F5Fe2NaO [Pmc2_1, No. 26] by r2SCAN+U => maximum local magnetic moment 3.91 Bohr magnetons, μ_0M 0.00 T, ferromagnetic stabilization energy relative to the lowest competing magnetic order -188.9 meV per magnetic atom
Co3As2O6 [I-43m], gap: HSE06, wavelength: 589, thickness: 500 by r2SCAN+U with independent particles and HSE06's gap => electronic contribution to the relative permittivity at the independent-particle level 3.52
Br3CrTeV [Pm, No. 6] by r2SCAN+U+rVV10 => enthalpy of formation -0.9 eV atom⁻¹
As3Cd2Cs3Hg [P-62m, No. 189] by HSEsol => theoretical smallest valence-to-conduction band separation at the same k-point 0.20 eV, density 5.73 g/cm3
CuO2Sr [P4_2/mmc, No. 131] by r2SCAN+rVV10 => net spin moment 0.0 μB/atom
Co6MgP4 [P-6m2, No. 187] by r2SCAN meta-GGA => density 6.79 g/cm3, cohesive energy (E_coh) 4.50 eV atom⁻¹, total DOS at the Fermi energy 0.40 per eV per atom
dichromium pentoxide [C2/m, No. 12] by r2SCAN+U => maximum local magnetic moment 0.74 Bohr magnetons, μ_0M 0.00 T, ferromagnetic stabilization energy relative to the lowest competing magnetic order -92 meV per magnetic atom
AlGaHf [I4_1/amd, No. 141] by r2SCAN meta-GGA => bulk modulus K 117 GPa